| Formula | Symmetry | System | Theory | Remark | Result | expt. |
|---|---|---|---|---|---|---|
| ZrHfCTe | P-3m1 | - | MS1 | - | DOS near EF (about ±0.2 eV) 0.219 states/eV per atom | - |
| Sr3Ti2RhO9 | P-3m1 | V substituting for Ti, 1 in 6 | r2SCAN | - | cell length a 5.514 Å; cell parameter along the c axis 6.759 Å; ⟨dNN⟩ (dopant site, 6-fold coordination) 1.882 Å; change in cell volume per atom -0.604 % | - |
| Nb5Ge | Cmmm | (010) surface, 13.5 Å film | r2SCAN | - | surface energy 2.68 J m⁻² | - |
| RhKF6 | R-3 | (11-20) surface plane, film 11.2 angstroms in thickness | HSE12s | - | magnetization M 0.25 μB per atom | - |
| antifluorite Na2Se | Fm-3m | S substituting for Se, 1 in 8 | HSE06 | - | calculated largest Eg near the Fermi energy 3.040 eV; calculated ε(lowest unoccupied) − ε(highest occupied) 3.040 eV | - |
| Pt4HfS4Se6 | Cm | freestanding sheet, N = 2 layers | rVV10 | doubtful | ionisation energy 5.41 eV | - |
| HfCaO3 | Imma | - | r2SCAN | - | cell length a 5.702 Å; unit cell dimension b 7.955 Å; cell parameter along the c axis 5.642 Å | - |
| Ga2CuAsTe2 | I-4m2 | (100) surface plane, film 10.4 angstroms in thickness | MS0 | - | EA 4.06 eV | - |
| Ni7Ge4 | P-6m2 | - | LDA | - | DOS near EF (about ±0.4 eV) 0.542 states/eV per atom | - |
| Hf2SnSSe5 | P3m1 | Al substituting for Sn, 1 in 4 | HSE06+D3(BJ) | doubtful | calculated largest Eg near the Fermi energy 0.841 eV; net μ_spin per cell 1 Bohr magnetons | - |
| RhCoP | P4/nmm | (100) surface, 8.7 Å film | r2SCAN+rVV10 | - | DOS near EF (about ±0.2 eV) 0.927 states/eV per atom | - |
| rhombohedral In2O3 | - | - | HSE06 | - | calculated largest Eg near the Fermi energy 2.779 eV; calculated ε(lowest unoccupied) − ε(highest occupied) 2.779 eV | band gap = 3.0 eV (corundum type, approximate) |